Computed values

Compound	Space group	Case	experiment	Theory	Bulk modulus [GPa]
YSc4GaN6	P3m1	-	-	HSE06	210
Hf2Ni2GaBi	P-4m2	-	-	PET-OMat-S+D3(BJ) (machine-learned potential)	125
AuAg2InSn4	P-3m1	-	-	PBEsol	70
PtCuO2	P2/m	-	-	vdW-DF2	123
Ba3SiAlSn2	Imm2	-	-	PBEsol	36
SrNi2P2	I4/mmm	-	-	PBEsol	64
Y3PdLi2	P4/mmm	-	-	PET-OMat-S (machine-learned potential)	41
1T-PdS2	-	-	-	r2SCAN+D3(BJ)	53
Ti4InO3	P63/mmc	-	-	MACE-MPA-0 (machine-learned potential)	151
WF4	I4/mmm	-	-	rVV10	60
H2Zn2O3	P-3m1	-	-	rev-vdW-DF2	68
Rh2Cu7	P-31m	-	-	SevenNet-l3i5 (machine-learned potential)	155
SrNiBr6	R-3	-	-	HSE06	21
Cd2HgS3	Imm2	-	-	MACE-MPA-0 (machine-learned potential)	50
MnFeRhGe	F-43m	-	-	r2SCAN	137
CaYPTe	R3m	-	-	LDA	65
NiTi austenite	-	-	bulk modulus = 140 GPa (B2)	r2SCAN	174
CuAgSbO3	Pc	-	-	SevenNet-0+D3(BJ) (machine-learned potential)	68
NbSn2S6	C2/m	-	-	r2SCAN+D3(BJ)	37
PbTe	P63/mmc	-	PbTe (NaCl type, Fm-3m): bulk modulus = 41.1 GPa (single crystal, 298 K, ultrasonic)	PBEsol	43
ZrLiGe	I4/mmm	-	-	PET-OMat-S (machine-learned potential)	72
Ti3TaMn4	C2/m	-	-	PBEsol	214
Y2SnTe4	P-1	P-1-ordered	-	PET-OMAD-S (machine-learned potential)	33
Zr3SiP	Cmcm	-	-	PBEsol	125